{"compound": "ZrMg2O4", "space_group": "No. 12", "method": "DFT-PBEsol", "lowest q = 0 optical phonon frequency ν_opt (minus sign if imaginary) [cm-1]": 151.7, "mean high-frequency relative permittivity": 3.514, "orientationally averaged refractive index in the long-wavelength limit": 1.875}
{"compound": "LuNaSe2", "space_group": "No. 166", "method": "DFT-r2SCAN", "calculated bandgap [eV]": 2.30}
{"compound": "NbNa7O6", "space_group": "No. 146", "method": "DFT-HSE06", "calculated bandgap [eV]": 4.42}
{"compound": "LaZrBi", "space_group": "P4/nmm", "method": "DFT-PBEsol", "bulk elastic modulus [GPa]": 74}
{"compound": "Sn2WZrSe3S5", "space_group": "No. 1", "method": "DFT-r2SCAN", "mean bond length at the Se site for 3-fold coordination [Å]": 2.720}
{"compound": "BeIn2SnAs2P2", "space_group": "C2", "method": "PET-OMat-S (machine-learned potential)", "remark": "without LO-TO splitting", "highest phonon wavenumber at q = 0 (without LO–TO splitting) [cm-1]": 517}
{"compound": "InPt2Mg", "space_group": "No. 139", "system": "biaxially strained by +1.5% in the (001) plane", "method": "DFT-HSE06", "V/N [Å^3/atom]": 16.7}
{"compound": "SbNbO4", "space_group": "Cmc21", "experiment": "SbNbO4 (stibiocolumbite, Pna21): density 5.68 g/cm³", "method": "DFT-HSE06", "cell length a [Å]": 3.912, "unit cell dimension b [Å]": 14.71, "unit-cell edge length c [Å]": 5.823, "density [g/cm³]": 5.525, "mean distance to the closest neighbouring atom [Å]": 1.938, "shortest Sb–neighbor distance in the first coordination shell [Å]": 1.995}